Relaxed structures from a DFT study of these cases:
- MoO2Cl2 adsorbed on a full inhibitor layer of pinacolborane (bound by HBpin → BC6H12O2* + ½ H2; 2.6 per nm²) on bare Mo(110)
- the reaction [C6H12BO2]* + MoO2Cl2 → Cl* + [C6H12BO2]MoO2Cl* at a full inhibitor layer of pinacolborane (bound by HBpin → BC6H12O2* + ½ H2; 2.6 per nm²) on bare Mo(110)
- the reaction MoO2Cl2 → MoO2Cl* + Cl* at a full inhibitor layer of pinacolborane (bound by HBpin → BC6H12O2* + ½ H2; 2.6 per nm²) on bare Mo(110)
- the reaction MoO2Cl2 → MoOCl2* + O* at a full inhibitor layer of pinacolborane (bound by HBpin → BC6H12O2* + ½ H2; 2.6 per nm²) on bare Mo(110)
- MoO2Cl2 adsorbed on a full inhibitor layer of pinacolborane (bound by HBpin → BC6H12O2* + ½ H2; 2.6 per nm²), less one molecule per cell, on bare Mo(110)
- the reaction MoO2Cl2 → MoO2Cl* + Cl* at a full inhibitor layer of pinacolborane (bound by HBpin → BC6H12O2* + ½ H2; 2.6 per nm²), less one molecule per cell, on bare Mo(110)

They can include metastable forms and reference structures, such as a clean host or a free molecule. Learned potentials proposed many of the starting structures, and made any amorphous part.

A slab (B4C24Cl2H48Mo89O10), relaxed in r2SCAN+rVV10 with the first 44 atoms held:
177
Lattice="12.9631 0 0 -6.1003 11.8623 0 0 0 27.5" pbc="T T F"
Mo 6.482 0 6
Mo 9.15 0.539 6
Mo 11.819 1.078 6
Mo 1.525 1.618 6
Mo 4.194 2.157 6
Mo 6.863 2.696 6
Mo 9.532 3.235 6
Mo -0.762 3.774 6
Mo 1.906 4.314 6
Mo 4.575 4.853 6
Mo 7.244 5.392 6
Mo -3.05 5.931 6
Mo -0.381 6.47 6
Mo 2.288 7.01 6
Mo 4.957 7.549 6
Mo 7.625 8.088 6
Mo -2.669 8.627 6
Mo 0 9.166 6
Mo 2.669 9.706 6
Mo 5.338 10.245 6
Mo -4.957 10.784 6
Mo -2.288 11.323 6
Mo 0 0 8.223
Mo 2.669 0.539 8.223
Mo 5.338 1.078 8.223
Mo 8.007 1.618 8.223
Mo 10.676 2.157 8.223
Mo 0.381 2.696 8.223
Mo 3.05 3.235 8.223
Mo 5.719 3.774 8.223
Mo 8.388 4.314 8.223
Mo -1.906 4.853 8.223
Mo 0.763 5.392 8.223
Mo 3.431 5.931 8.223
Mo 6.1 6.47 8.223
Mo 8.769 7.01 8.223
Mo -1.525 7.549 8.223
Mo 1.144 8.088 8.223
Mo 3.813 8.627 8.223
Mo 6.482 9.166 8.223
Mo -3.813 9.706 8.223
Mo -1.144 10.245 8.223
Mo 1.525 10.784 8.223
Mo 4.194 11.323 8.223
Mo 9.147 0.51 10.428
Mo 4.188 2.193 10.441
Mo 1.864 4.329 10.434
Mo -3.027 5.9 10.422
Mo -0.42 6.46 10.445
Mo 2.258 7.029 10.424
Mo 7.618 8.103 10.435
Mo 2.692 9.709 10.434
Mo 5.327 10.25 10.44
Mo 11.818 1.079 10.451
Mo 1.538 1.618 10.476
Mo 6.876 2.687 10.467
Mo 9.519 3.23 10.483
Mo -0.756 3.763 10.452
Mo 4.562 4.854 10.457
Mo 7.243 5.381 10.508
Mo 4.97 7.564 10.475
Mo -2.657 8.639 10.489
Mo -0.008 9.174 10.473
Mo -4.938 10.788 10.474
Mo -2.285 11.324 10.488
Mo 0.379 11.85 10.474
Mo 3.377 5.944 12.487
Mo 1.117 8.055 12.484
Mo -0.001 0.033 12.577
Mo 5.276 1.018 12.649
Mo 7.975 1.568 12.639
Mo 10.671 2.109 12.555
Mo 0.309 2.635 12.587
Mo -1.88 4.877 12.645
Mo 0.764 5.321 12.649
Mo 8.755 7.004 12.62
Mo -1.516 7.54 12.622
Mo 3.907 8.589 12.647
Mo 6.51 9.206 12.585
Mo 1.6 10.806 12.613
Mo 4.174 11.286 12.562
Mo 2.645 0.588 12.711
Mo 8.432 4.327 12.658
Mo -3.759 9.791 12.689
Mo -1.174 10.202 12.718
Mo 3.014 3.171 12.753
Mo 5.665 3.806 12.753
Mo 6.114 6.5 12.755
O 2.36 4.874 13.981
O 4.427 6.905 13.995
B -2.981 6.397 14.437
O 7.774 9.295 14.444
B 6.255 0.075 14.477
Cl 7.368 3.108 14.491
B 7.777 7.816 14.466
O 0.484 10.504 14.486
Mo 4.316 4.896 14.609
O 9.992 4.972 14.705
B 3.04 2.154 14.877
H 5.888 10.95 15.174
H 2.981 11.641 15.214
H 1.443 8.109 15.319
H 5.068 8.9 15.277
H 0.521 0.032 15.416
H -0.089 5.736 15.436
H 2.737 9.315 15.368
H -0.845 3.616 15.526
O -2.444 7.036 15.55
O 2.38 1.286 15.728
O 3.719 3.115 15.718
O 7.379 7.46 15.731
O 6.534 0.534 15.764
H 10.689 2.632 15.835
H -0.948 8.816 15.778
C 7.579 9.794 15.844
H -3.468 10.712 15.766
C 6.778 11.069 15.799
C 1.821 8.987 15.858
C 0.78 10.076 15.884
C 10.351 4.725 16.127
C -1.715 3.509 16.175
H 1.215 3.75 16.242
C 5.342 8.659 16.307
H -3.439 9.017 16.305
C 2.701 11.753 16.267
Cl 5.755 5.208 16.411
C -0.43 6.052 16.426
C -0.551 9.603 16.419
C -3.983 9.961 16.367
H -1.262 10.426 16.42
H 8.975 0.932 16.545
C -1.938 6.086 16.522
C 6.85 8.583 16.479
C 1.231 11.43 16.5
H 8.619 3.537 16.586
H -0.03 7.043 16.623
H 4.9 7.696 16.555
H 8.347 5.271 16.739
H 2.284 5.042 16.792
H 6.443 11.34 16.803
C 9.072 4.474 16.899
H 2.058 8.674 16.88
H 3.347 11.116 16.875
H 4.717 0.932 17
C 1.925 4.035 17.017
H 4.93 9.427 16.964
C 2.674 1.6 17.125
C 3.093 3.081 17.07
H -1.384 3.326 17.202
H -0.034 5.375 17.177
H -0.449 9.219 17.435
H -4.008 10.288 17.406
H 0.551 1.81 17.498
H -2.531 11.556 17.525
C 3.829 0.742 17.601
C -2.334 6.591 17.901
C 7.171 8.368 17.947
C 1.431 1.365 17.961
H 1.419 4.064 17.984
H 9.293 4.398 17.965
H -3.412 6.687 17.996
C 0.931 11.551 17.983
H 1.254 0.298 18.083
H 5.01 3.022 18.098
H -1.88 7.57 18.062
H 8.237 8.237 18.114
C 4.022 3.459 18.206
H -0.116 11.379 18.213
H 7.299 0.692 18.319
H 4.13 4.536 18.284
H 6.649 7.474 18.289
H 6.826 9.22 18.539
H 1.535 10.832 18.542
H 4.056 0.951 18.647
H -1.971 5.916 18.679
H 1.565 1.795 18.956
H 3.569 3.093 19.133

A slab (B3C18Cl2H36Mo89O8), relaxed in r2SCAN+rVV10 with the first 44 atoms held:
156
Lattice="12.9631 0 0 -6.1003 11.8623 0 0 0 25" pbc="T T F"
Mo 6.482 0 6
Mo 9.15 0.539 6
Mo 11.819 1.078 6
Mo 1.525 1.618 6
Mo 4.194 2.157 6
Mo 6.863 2.696 6
Mo 9.532 3.235 6
Mo -0.762 3.774 6
Mo 1.906 4.314 6
Mo 4.575 4.853 6
Mo 7.244 5.392 6
Mo -3.05 5.931 6
Mo -0.381 6.47 6
Mo 2.288 7.01 6
Mo 4.957 7.549 6
Mo 7.625 8.088 6
Mo -2.669 8.627 6
Mo 0 9.166 6
Mo 2.669 9.706 6
Mo 5.338 10.245 6
Mo -4.957 10.784 6
Mo -2.288 11.323 6
Mo 0 0 8.223
Mo 2.669 0.539 8.223
Mo 5.338 1.078 8.223
Mo 8.007 1.618 8.223
Mo 10.676 2.157 8.223
Mo 0.381 2.696 8.223
Mo 3.05 3.235 8.223
Mo 5.719 3.774 8.223
Mo 8.388 4.314 8.223
Mo -1.906 4.853 8.223
Mo 0.763 5.392 8.223
Mo 3.431 5.931 8.223
Mo 6.1 6.47 8.223
Mo 8.769 7.01 8.223
Mo -1.525 7.549 8.223
Mo 1.144 8.088 8.223
Mo 3.813 8.627 8.223
Mo 6.482 9.166 8.223
Mo -3.813 9.706 8.223
Mo -1.144 10.245 8.223
Mo 1.525 10.784 8.223
Mo 4.194 11.323 8.223
Mo 11.79 1.08 10.441
Mo 4.17 2.188 10.425
Mo -0.743 3.764 10.425
Mo 1.898 4.333 10.432
Mo 4.96 7.54 10.436
Mo 7.673 8.06 10.391
Mo -2.644 8.632 10.44
Mo 0.4 11.836 10.442
Mo 9.126 0.535 10.461
Mo 1.524 1.608 10.475
Mo 6.863 2.696 10.496
Mo 9.523 3.237 10.485
Mo 4.572 4.85 10.465
Mo 7.231 5.361 10.473
Mo 9.921 5.906 10.471
Mo -0.38 6.47 10.454
Mo 2.295 7.037 10.47
Mo -0.007 9.177 10.483
Mo 2.685 9.706 10.47
Mo 5.312 10.263 10.46
Mo -4.953 10.772 10.484
Mo -2.302 11.321 10.506
Mo 10.678 2.143 12.531
Mo 8.74 7.045 12.532
Mo 6.503 9.021 12.512
Mo 5.317 1.109 12.607
Mo 7.996 1.628 12.634
Mo 0.399 2.761 12.559
Mo 3.021 3.225 12.604
Mo -1.861 4.877 12.599
Mo 0.737 5.416 12.58
Mo 3.46 5.978 12.556
Mo 6.098 6.409 12.612
Mo 1.134 8.051 12.57
Mo 1.55 10.829 12.63
Mo -0.012 0.114 12.687
Mo 2.682 0.583 12.669
Mo 5.748 3.835 12.708
Mo 8.365 4.259 12.709
Mo -1.605 7.564 12.659
Mo -3.816 9.773 12.738
Mo -1.186 10.17 12.666
Mo 4.194 11.282 12.683
Mo 3.829 8.58 12.751
O -4.616 11.235 13.998
O 5.434 11.69 14.274
B 4.192 1.786 14.442
B -2.631 6.395 14.398
B 6.35 0.394 14.463
O 4.202 3.262 14.523
O 9.804 5.022 14.478
O 0.133 10.784 14.47
Mo 6.568 10.09 14.569
H 1.4 2.691 15.151
Cl 4.499 8.851 15.223
H 2.146 4.828 15.305
H 0.267 8.209 15.433
H 1.864 9.009 15.433
H 9.644 2.48 15.51
H 11.322 3.06 15.472
H 3.64 5.768 15.514
H 2.822 11.144 15.502
O 3.693 1.324 15.644
H -0.392 4.927 15.63
O 6.734 0.777 15.731
H 7.809 3.988 15.704
O -2.311 6.802 15.667
H -1.764 9.432 15.676
C 3.872 3.671 15.93
C 9.833 4.579 15.919
C 3.048 4.935 15.911
C 0.89 8.967 15.922
C 0.182 10.299 15.892
C 10.358 3.164 15.979
H 5.722 4.702 16.035
C 1.627 2.411 16.187
Cl 7.894 8.987 16.168
H 7.994 5.666 16.257
C -1.264 10.158 16.324
H -1.801 11.105 16.268
H 1.235 1.406 16.353
C 3.128 2.396 16.439
C 8.389 4.651 16.351
C 2.466 11.324 16.519
H 5.83 3.006 16.555
C 5.215 3.907 16.584
C -0.744 5.262 16.61
C -2.21 5.667 16.564
C 0.957 11.483 16.558
H 9.024 0.387 16.872
H 1.123 3.11 16.855
H 2.755 5.195 16.932
H -0.152 6.131 16.904
H 10.482 2.859 17.022
H 1.045 8.654 16.959
H 2.806 10.502 17.15
H -0.581 4.466 17.338
H -1.32 9.771 17.343
H 8.27 4.311 17.382
H 5.092 4.233 17.618
C 3.394 2.092 17.902
C -2.678 6.122 17.934
H 9.3 6.58 17.882
H 5.524 0.107 18.007
C 0.492 11.771 17.972
H 4.457 1.977 18.1
H 2.883 1.167 18.171
H -1.976 6.866 18.316
H 7.127 0.78 18.354
H 3.004 2.895 18.533
H -2.703 5.283 18.633
H 0.714 10.923 18.624

A slab (B3C18Cl2H36Mo89O8), relaxed in r2SCAN+rVV10 with the first 44 atoms held:
156
Lattice="12.9631 0 0 -6.1003 11.8623 0 0 0 25" pbc="T T F"
Mo 6.482 0 6
Mo 9.15 0.539 6
Mo 11.819 1.078 6
Mo 1.525 1.618 6
Mo 4.194 2.157 6
Mo 6.863 2.696 6
Mo 9.532 3.235 6
Mo -0.762 3.774 6
Mo 1.906 4.314 6
Mo 4.575 4.853 6
Mo 7.244 5.392 6
Mo -3.05 5.931 6
Mo -0.381 6.47 6
Mo 2.288 7.01 6
Mo 4.957 7.549 6
Mo 7.625 8.088 6
Mo -2.669 8.627 6
Mo 0 9.166 6
Mo 2.669 9.706 6
Mo 5.338 10.245 6
Mo -4.957 10.784 6
Mo -2.288 11.323 6
Mo 0 0 8.223
Mo 2.669 0.539 8.223
Mo 5.338 1.078 8.223
Mo 8.007 1.618 8.223
Mo 10.676 2.157 8.223
Mo 0.381 2.696 8.223
Mo 3.05 3.235 8.223
Mo 5.719 3.774 8.223
Mo 8.388 4.314 8.223
Mo -1.906 4.853 8.223
Mo 0.763 5.392 8.223
Mo 3.431 5.931 8.223
Mo 6.1 6.47 8.223
Mo 8.769 7.01 8.223
Mo -1.525 7.549 8.223
Mo 1.144 8.088 8.223
Mo 3.813 8.627 8.223
Mo 6.482 9.166 8.223
Mo -3.813 9.706 8.223
Mo -1.144 10.245 8.223
Mo 1.525 10.784 8.223
Mo 4.194 11.323 8.223
Mo 4.174 2.181 10.419
Mo -0.758 3.753 10.448
Mo 1.882 4.32 10.438
Mo -2.647 8.651 10.429
Mo 2.68 9.699 10.443
Mo 5.317 10.271 10.434
Mo 0.402 11.832 10.428
Mo 9.139 0.547 10.482
Mo 11.811 1.077 10.473
Mo 1.528 1.609 10.456
Mo 6.871 2.686 10.481
Mo 9.519 3.251 10.477
Mo 4.573 4.855 10.463
Mo 7.234 5.383 10.487
Mo 9.928 5.897 10.457
Mo -0.39 6.46 10.452
Mo 2.283 7.011 10.455
Mo 4.958 7.562 10.452
Mo 7.644 8.107 10.464
Mo -0.006 9.164 10.471
Mo -4.947 10.778 10.46
Mo -2.298 11.317 10.481
Mo 0.041 0.05 12.591
Mo 2.664 0.544 12.629
Mo 5.324 1.082 12.589
Mo 7.966 1.654 12.634
Mo 10.694 2.16 12.591
Mo 0.442 2.743 12.596
Mo 3.006 3.219 12.596
Mo 0.732 5.373 12.571
Mo 3.447 5.967 12.57
Mo 8.848 7.066 12.573
Mo -1.521 7.53 12.632
Mo 1.158 8.043 12.57
Mo 3.826 8.619 12.592
Mo 6.469 9.127 12.627
Mo 1.54 10.801 12.612
Mo 4.129 11.247 12.614
Mo 5.67 3.798 12.67
Mo 8.236 4.322 12.684
Mo -1.88 4.824 12.662
Mo 6.046 6.427 12.675
Mo -1.153 10.163 12.667
Mo -3.752 9.76 12.833
O 7.641 6.085 13.983
B 6.403 0.39 14.436
B 4.219 1.772 14.425
Cl 11.412 0.509 14.521
O 4.303 3.251 14.456
O 0.172 10.782 14.457
B -2.258 6.482 14.57
Mo 7.638 8.106 14.602
O -2.587 5.105 14.74
O -4.117 9.483 14.759
H 1.555 2.911 15.274
H 2.478 5.001 15.3
H 1.932 8.999 15.317
H 0.334 8.209 15.434
H 2.911 11.037 15.369
H 4.05 5.83 15.461
O 6.862 0.771 15.68
O 3.754 1.381 15.665
H 6.075 4.589 15.784
O -2.062 7.037 15.814
H -1.687 9.491 15.754
H 10.429 2.634 15.914
H -0.947 3.411 15.901
C 4.133 3.722 15.873
H 8.416 3.852 15.891
C 3.407 5.045 15.875
C 0.99 8.967 15.873
C 0.291 10.303 15.877
H 0.05 5.464 16.058
C 10.328 4.748 16.176
C 1.824 2.653 16.306
H 6.075 2.912 16.378
C 11.03 3.424 16.366
C 5.543 3.864 16.404
H 8.313 5.548 16.387
C -1.134 10.195 16.378
H -1.642 11.159 16.353
C 2.614 11.284 16.392
H 1.359 1.695 16.543
C 3.331 2.52 16.464
C 8.861 4.618 16.532
Cl 6.397 7.573 16.546
C 1.112 11.476 16.499
H 9.209 0.355 16.665
C -1.918 5.985 16.813
H 3.166 5.334 16.902
H 1.216 8.665 16.899
H 1.423 3.42 16.97
C -0.423 5.762 16.998
H 2.97 10.493 17.054
H 0.035 6.693 17.33
H 11.135 3.203 17.431
H 5.534 4.254 17.424
H -1.146 9.805 17.398
H 8.749 4.3 17.571
H -0.229 4.995 17.751
C 3.675 2.234 17.914
H 9.375 6.776 17.942
C 0.723 11.783 17.931
H 5.764 0.148 18.017
H 4.738 2.046 18.04
C -2.553 6.475 18.098
H 3.119 1.356 18.247
H 7.4 0.779 18.282
H 3.392 3.08 18.544
H -1.996 7.338 18.465
H 0.953 10.932 18.576
H -2.52 5.697 18.864

A slab (B3C18Cl2H36Mo89O8), relaxed in r2SCAN+rVV10 with the first 44 atoms held:
156
Lattice="12.9631 0 0 -6.1003 11.8623 0 0 0 25" pbc="T T F"
Mo 6.482 0 6
Mo 9.15 0.539 6
Mo 11.819 1.078 6
Mo 1.525 1.618 6
Mo 4.194 2.157 6
Mo 6.863 2.696 6
Mo 9.532 3.235 6
Mo -0.762 3.774 6
Mo 1.906 4.314 6
Mo 4.575 4.853 6
Mo 7.244 5.392 6
Mo -3.05 5.931 6
Mo -0.381 6.47 6
Mo 2.288 7.01 6
Mo 4.957 7.549 6
Mo 7.625 8.088 6
Mo -2.669 8.627 6
Mo 0 9.166 6
Mo 2.669 9.706 6
Mo 5.338 10.245 6
Mo -4.957 10.784 6
Mo -2.288 11.323 6
Mo 0 0 8.223
Mo 2.669 0.539 8.223
Mo 5.338 1.078 8.223
Mo 8.007 1.618 8.223
Mo 10.676 2.157 8.223
Mo 0.381 2.696 8.223
Mo 3.05 3.235 8.223
Mo 5.719 3.774 8.223
Mo 8.388 4.314 8.223
Mo -1.906 4.853 8.223
Mo 0.763 5.392 8.223
Mo 3.431 5.931 8.223
Mo 6.1 6.47 8.223
Mo 8.769 7.01 8.223
Mo -1.525 7.549 8.223
Mo 1.144 8.088 8.223
Mo 3.813 8.627 8.223
Mo 6.482 9.166 8.223
Mo -3.813 9.706 8.223
Mo -1.144 10.245 8.223
Mo 1.525 10.784 8.223
Mo 4.194 11.323 8.223
Mo 11.79 1.08 10.44
Mo 4.169 2.187 10.425
Mo -0.743 3.764 10.425
Mo 1.897 4.333 10.432
Mo 4.959 7.54 10.436
Mo 7.673 8.06 10.391
Mo -2.644 8.632 10.439
Mo 0.4 11.837 10.441
Mo 9.126 0.535 10.46
Mo 1.523 1.607 10.474
Mo 6.864 2.696 10.495
Mo 9.523 3.237 10.484
Mo 4.573 4.85 10.465
Mo 7.231 5.362 10.472
Mo 9.921 5.905 10.469
Mo -0.381 6.469 10.454
Mo 2.295 7.037 10.469
Mo -0.007 9.177 10.482
Mo 2.685 9.707 10.468
Mo 5.312 10.263 10.46
Mo -4.953 10.771 10.484
Mo -2.302 11.321 10.506
Mo 10.68 2.143 12.532
Mo 8.74 7.046 12.532
Mo 6.505 9.02 12.514
Mo 5.318 1.11 12.607
Mo 7.998 1.63 12.633
Mo 0.397 2.76 12.558
Mo 3.022 3.225 12.602
Mo -1.865 4.875 12.599
Mo 0.736 5.416 12.579
Mo 3.457 5.978 12.555
Mo 6.096 6.409 12.612
Mo 1.135 8.054 12.568
Mo 1.549 10.829 12.627
Mo -0.013 0.11 12.687
Mo 2.682 0.581 12.668
Mo 5.746 3.835 12.707
Mo 8.366 4.261 12.708
Mo -1.603 7.565 12.656
Mo 3.827 8.582 12.749
Mo -3.817 9.772 12.736
Mo -1.186 10.17 12.666
Mo 4.194 11.284 12.683
O -4.613 11.236 13.998
O 5.433 11.686 14.276
B 4.191 1.786 14.441
B -2.628 6.403 14.396
B 6.351 0.392 14.462
O 4.195 3.261 14.526
O 9.793 5.037 14.48
O 0.137 10.782 14.468
Mo 6.572 10.091 14.57
H 1.392 2.674 15.143
Cl 4.506 8.846 15.224
H 2.126 4.814 15.307
H 0.272 8.207 15.427
H 1.87 9.005 15.432
H 9.564 2.507 15.541
H 11.256 3.044 15.496
H 3.616 5.76 15.515
H 2.826 11.142 15.498
O 3.69 1.318 15.639
H -0.418 4.891 15.62
O 6.737 0.774 15.729
H 7.769 4.067 15.708
O -2.301 6.81 15.663
H -1.76 9.429 15.674
C 3.858 3.665 15.932
C 9.806 4.605 15.925
C 3.028 4.925 15.913
C 0.894 8.964 15.918
C 0.186 10.296 15.889
C 10.296 3.178 16.001
H 5.699 4.709 16.052
C 1.617 2.394 16.18
Cl 7.893 9 16.184
H 1.229 1.387 16.343
H 7.995 5.743 16.252
C -1.26 10.156 16.32
H -1.797 11.103 16.262
C 3.118 2.385 16.436
C 8.363 4.719 16.353
C 2.47 11.32 16.516
H 5.819 3.01 16.56
C 5.196 3.906 16.593
C -0.755 5.243 16.599
C -2.214 5.676 16.562
C 0.961 11.48 16.556
H 1.108 3.09 16.846
H 9.03 0.382 16.87
H 2.734 5.185 16.934
H -0.144 6.103 16.878
H 10.413 2.884 17.048
H 1.045 8.649 16.955
H 2.81 10.497 17.145
H -0.602 4.451 17.334
H -1.318 9.77 17.34
H 8.233 4.388 17.385
H 5.067 4.222 17.63
C 3.38 2.077 17.898
C -2.664 6.142 17.934
H 9.323 6.621 17.886
H 5.528 0.104 18.004
C 0.496 11.768 17.97
H 4.443 1.965 18.099
H 2.872 1.148 18.162
H -1.946 6.871 18.312
H 7.132 0.777 18.352
H 2.986 2.875 18.532
H -2.703 5.305 18.634
H 0.718 10.92 18.621

A slab (B3C18Cl2H36Mo89O8), relaxed in r2SCAN+rVV10 with the first 44 atoms held:
156
Lattice="12.9631 0 0 -6.1003 11.8623 0 0 0 25" pbc="T T F"
Mo 6.482 0 6
Mo 9.15 0.539 6
Mo 11.819 1.078 6
Mo 1.525 1.618 6
Mo 4.194 2.157 6
Mo 6.863 2.696 6
Mo 9.532 3.235 6
Mo -0.762 3.774 6
Mo 1.906 4.314 6
Mo 4.575 4.853 6
Mo 7.244 5.392 6
Mo -3.05 5.931 6
Mo -0.381 6.47 6
Mo 2.288 7.01 6
Mo 4.957 7.549 6
Mo 7.625 8.088 6
Mo -2.669 8.627 6
Mo 0 9.166 6
Mo 2.669 9.706 6
Mo 5.338 10.245 6
Mo -4.957 10.784 6
Mo -2.288 11.323 6
Mo 0 0 8.223
Mo 2.669 0.539 8.223
Mo 5.338 1.078 8.223
Mo 8.007 1.618 8.223
Mo 10.676 2.157 8.223
Mo 0.381 2.696 8.223
Mo 3.05 3.235 8.223
Mo 5.719 3.774 8.223
Mo 8.388 4.314 8.223
Mo -1.906 4.853 8.223
Mo 0.763 5.392 8.223
Mo 3.431 5.931 8.223
Mo 6.1 6.47 8.223
Mo 8.769 7.01 8.223
Mo -1.525 7.549 8.223
Mo 1.144 8.088 8.223
Mo 3.813 8.627 8.223
Mo 6.482 9.166 8.223
Mo -3.813 9.706 8.223
Mo -1.144 10.245 8.223
Mo 1.525 10.784 8.223
Mo 4.194 11.323 8.223
Mo 4.175 2.183 10.421
Mo -0.753 3.759 10.442
Mo 1.891 4.327 10.431
Mo 7.651 8.088 10.446
Mo 2.672 9.688 10.449
Mo 5.282 10.282 10.398
Mo -4.936 10.787 10.447
Mo 0.399 11.831 10.427
Mo 9.128 0.55 10.478
Mo 11.818 1.084 10.467
Mo 1.534 1.619 10.451
Mo 6.864 2.693 10.486
Mo 9.519 3.248 10.479
Mo 4.583 4.86 10.467
Mo 7.239 5.388 10.497
Mo 9.918 5.915 10.468
Mo -0.391 6.462 10.454
Mo 2.296 7.028 10.476
Mo 4.967 7.553 10.456
Mo -2.653 8.632 10.458
Mo -0.013 9.164 10.482
Mo -2.298 11.317 10.486
Mo 6.443 9.223 12.455
Mo 0.036 0.08 12.59
Mo 2.654 0.543 12.624
Mo 5.323 1.091 12.595
Mo 7.97 1.614 12.636
Mo 10.723 2.116 12.593
Mo 0.446 2.763 12.579
Mo 3.034 3.232 12.59
Mo -1.868 4.846 12.621
Mo 0.73 5.395 12.581
Mo 3.464 5.97 12.553
Mo 8.748 7.055 12.615
Mo 1.139 8.047 12.564
Mo 1.531 10.812 12.627
Mo 4.106 11.259 12.582
Mo 5.744 3.827 12.691
Mo 8.383 4.23 12.669
Mo 6.109 6.388 12.712
Mo -1.58 7.535 12.66
Mo 3.854 8.612 12.728
Mo -1.167 10.177 12.671
Mo -3.759 9.779 12.835
B 4.178 1.762 14.412
B -2.633 6.401 14.419
O 7.315 6.698 14.35
B 6.355 0.394 14.459
Cl 11.386 0.461 14.528
O 4.237 3.236 14.503
O 0.147 10.781 14.471
O 9.857 5.026 14.557
Mo 7.249 8.58 14.596
O -4.217 9.62 14.791
H 1.402 2.779 15.174
H 2.24 4.869 15.288
Cl 4.903 8.772 15.327
H 0.317 8.208 15.413
H 1.91 9.006 15.397
H 2.844 11.088 15.436
H 3.764 5.757 15.496
O 3.643 1.311 15.607
H -1.474 3.208 15.625
O 6.768 0.772 15.723
H 9.854 2.534 15.68
H -0.33 5.146 15.713
O -2.347 6.892 15.673
H -1.728 9.441 15.711
H 7.937 3.896 15.833
C 3.929 3.654 15.908
C 3.145 4.944 15.893
C 0.942 8.964 15.901
C 0.23 10.294 15.887
H 5.81 4.627 15.99
C 9.911 4.642 16.01
C 10.524 3.27 16.128
C 1.639 2.489 16.206
H 7.991 5.587 16.341
H -1.736 11.108 16.306
H 1.202 1.506 16.385
C 3.144 2.403 16.421
C -1.206 10.157 16.351
H 5.873 2.933 16.52
C 8.469 4.616 16.459
C 2.523 11.307 16.458
C 1.017 11.476 16.537
C 5.284 3.851 16.55
C -2.195 5.801 16.616
C -0.709 5.476 16.685
H 9.101 0.377 16.764
H 1.184 3.214 16.882
H 2.861 5.213 16.915
H 1.11 8.645 16.935
H -0.168 6.378 16.972
H 2.876 10.504 17.106
H 10.659 3.013 17.182
H -0.51 4.699 17.426
H -1.237 9.771 17.372
H 8.392 4.288 17.498
H 5.181 4.185 17.584
C 3.43 2.075 17.875
H 9.254 6.661 17.903
H 5.628 0.105 18.03
H 4.492 1.916 18.045
C -2.69 6.284 17.966
C 0.593 11.763 17.964
H 2.89 1.167 18.149
H 7.244 0.768 18.333
H -2.046 7.094 18.312
H 3.089 2.886 18.523
H 0.828 10.911 18.607
H -2.654 5.478 18.703
